First-principles data

Calculations on the indium–carbon complex (In_Si–C_i) in silicon (charge 0, spin 1/2, about Cs symmetry, nucleus: In with 5 Si at 2.54 to 3.02 Å, part of the defect, 3.92 Å from the atom with the most spin) with PBEsol on HSE06 geometries (remark: sensitive to the k-mesh) yield a net spin on the atom (in its Voronoi cell) of 0.007 electrons.
Calculations on the vacancy–vacancy complex (V_C–V_C) in 4H-silicon carbide [#186] (4H polytype, charge +1, spin 1/2, on the hexagonal site of C and the quasi-cubic site of C, about Cs symmetry, nucleus: Si with 3 C at 1.87 to 1.91 Å and 1 Si at 2.62 Å, with the most spin, mean of 2 alike) with r2SCAN on HSE06 geometries yield a net spin on the atom (in its Voronoi cell) of 0.232 electrons.